[r²SCAN+U+rVV10] SnTe5 [P2/m]: E_f = -0.1 eV per atom
[r²SCAN+rVV10] BeAl₂SiN₄ [I-42m, no. 121]: density = 3.26 g/cc, energy relative to competing phases = 50 meV atom⁻¹, cohesive energy (E_coh) = 5.94 eV per atom
[r²SCAN] CaPbTeO₆ [P312, no. 149]: net magnetization = 0.0 μ_B/atom
[r²SCAN] phe-BeP₂N₄: r2SCAN-calculated ε_inf = 4.20
[Boltzmann equation in r²SCAN+rVV10] Sc₂GeI₂ [R-3m, no. 166]: coherence fraction κC/(κP + κC) at room temperature from r2SCAN BTE calculations = 1.67 %, κL,max/κL,min at room temperature (r2SCAN, BTE) = 9.11, r2SCAN BTE phonon thermal conductivity κph in the direction of poorest heat conduction at room temperature = 0.89 W/m-K, mean ratio of phonon line width to phonon frequency at room temperature (DFT-BTE, r2SCAN) = 1.41 %, average κL at room temperature (BTE, r2SCAN) = 5.67 W/m-K
[r²SCAN] Sn₂O₃ [R-3, no. 148], temperature: 300, carriers: holes, doping: 19: AMSET p-type PF_best/PF_worst at room temperature and the optimal doping for the best axis = 1.5, peak p-type ZT at room temperature with an assumed lattice thermal conductivity = 0.12, deformation potential constant for holes = 2.3 eV, electronic dielectric constant supplied to AMSET = 4.4
[HSE06] monoclinic Sr₂ScSbO₆: calculated lowest direct bandgap = 5.80 eV, density = 5.61 g/cc, energy relative to competing phases = -83 meV atom⁻¹; vs measured: Sr2ScSbO6 (tetragonal): density 5.49 g/cm³
[HSE06] In₃GaO₆ [R-3, no. 148]: E_f = -1.7 eV per atom